Calculated properties

reaction [CH3][N]1[SiH2]2[N]([CH3])[C]12[CH3]* → [CH3][N]1[SiH]2[N]([CH3])[C]12[CH3]* + H* on Ni/Si-terminated NiSi(010) (axes b < a < c) / rev-vdW-DF2 / stretched Si-H bond length in the TS geometry (bond breaking): 2.07 Å / imaginary frequency of the transition state (magnitude, rigid slab): 401 cm-1 / net adsorbate charge at the transition state from Bader analysis: -0.72 e / ZPE correction to Ea,fwd: -0.03 eV
SiH3Cl* dissociating to SiH2Cl* + H* on Co/Si-terminated CoSi(100) at 1.3 iPr-amd/nm², 1.56 nm² cell, iPr-amd: N,N'-diisopropylacetamidinate / rev-vdW-DF2 / stretched Si-H bond length in the TS geometry (bond breaking): 2.53 Å / imaginary frequency of the transition state (magnitude, rigid slab): 456 cm-1 / net adsorbate charge at the transition state from Bader analysis: -0.39 e / ZPE correction to Ea,fwd: -0.07 eV
reaction SiH3Cl* → SiH2Cl* + H* on Si-terminated MnP-type RhSi(011) (axes b < a < c) precovered with 4.4 CH2CHCH2 per nm², 1.58 nm² cell / rev-vdW-DF2 (remark: the layer rearranges into a higher form than its reference, and a lower one may exist; DFT didn't follow the whole path) / stretched Si-H bond length in the TS geometry (bond breaking): 2.79 Å / imaginary frequency of the transition state (magnitude, rigid slab): 298 cm-1 / net adsorbate charge at the transition state from Bader analysis: -0.57 e / ZPE correction to Ea,fwd: -0.09 eV